Computed values

* K2MoO4 [C2/m]: G0W0 with the Bethe-Salpeter equation (from r2SCAN) (remark: estimated for the indirect exciton, with the direct one at 4.63 eV) calculated optical gap by G0W0 and the Bethe-Salpeter equation 4.41 eV
* SrAu2In2 [#62]: r2SCAN+rVV10 net magnetic moment 0.00 μB/atom
* CrNi2B4 [#71]: DFT (r2SCAN) density 6.43 g/cm³, energy above competing phases 11 meV/atom, cohesive energy 5.66 eV/atom, states at Fermi level 0.33 per eV per atom
* C54 TiGe2: DFT (PBEsol) shear modulus 94 GPa, Young's modulus 225 GPa
* ordered ZnSe0.2S0.8 [#119]: r2SCAN+rVV10 elongation of the equilibrium shape 1, flatness of the equilibrium shape 1.01, share of the equilibrium shape on its main form of face 66 %, mean surface energy of the equilibrium shape 0.65 J/m², formation energy of a 5 nm particle -0.831 eV per atom, sphericity of the equilibrium shape 0.906
* La4Pb3 [I-43d], (100) surface: DFT (PBEsol) surface energy 0.90 J/m2
* Bi6CoO12 [#2]: hybrid DFT (HSE06) calculated least direct gap 1.08 eV
* InAlTe3 [#9], (110) face: DFT (r2SCAN) (remark: may be polar) surface energy 0.42 J/m2
* ordered ZnTe0.25Se0.75 [#215]: HSE06 with spin-orbit coupling calculated band gap 1.93 eV
* SrGa2Te2Se2 [#66]: r2SCAN+rVV10 density 5.08 g/cm³, energy above competing phases 30 meV/atom, cohesive energy 3.66 eV/atom
* CeFe2Al10 [#63]: DFT (r2SCAN) shear modulus 80 GPa, Young's modulus 188 GPa
* Pu2BeSi3 [Fmmm], (111) surface: DFT (r2SCAN) (remark: on (111), with the saddle 0.10 eV below the gas) barrier to splitting gaseous H2 in r2SCAN 0 eV
* Ga16Te8Se31S [#8]: HSEsol net magnetic moment 0.00 μB/atom
* BiCd2AlO6 [#14], (102) face: r2SCAN+rVV10 ionization energy 7.49 eV
* YScZr8N10 [#83]: DFT (r2SCAN) formation energy -1.97 eV/atom
* ZnGaAlO4 [#74]: hybrid DFT (HSE06) calculated least direct gap 5.18 eV
* B2 NiAl [Pm-3m]: DFT (r2SCAN) spin polarisation of the current, negative for the minority spin 0.00 %, lowest plasma frequency of any direction 7.34 eV, highest plasma frequency of any direction 7.34 eV, resistivity times mean free path 7.3 10⁻¹⁶ Ω m², resistivity times mean free path, along the best axis 7.3 10⁻¹⁶ Ω m², resistivity times mean free path, along the worst axis 7.3 10⁻¹⁶ Ω m²
* CdC5N4H5Cl3 [P21/c]: r2SCAN+rVV10 formation energy -0.30 eV/atom
* W5CdB18 [#156]: DFT (r2SCAN) formation energy -0.06 eV/atom
* ScInTe3 [#36]: hybrid DFT (HSE06) calculated least direct gap 1.27 eV, calculated band gap with spin-orbit coupling 0.86 eV
* inverse spinel MgIn2O4 [#74]: r2SCAN+rVV10 formation energy -2.20 eV/atom
* Hf24Si7CO64 [#111]: hybrid DFT (HSE06) calculated band gap 6.15 eV
* Magnéli phase V7O13: DFT (r2SCAN) shear modulus 97 GPa, Young's modulus 252 GPa
* KRhCd3 [#74], (121) face: DFT (r2SCAN) (remark: perhaps lowered by a distortion) surface energy 0.64 J/m2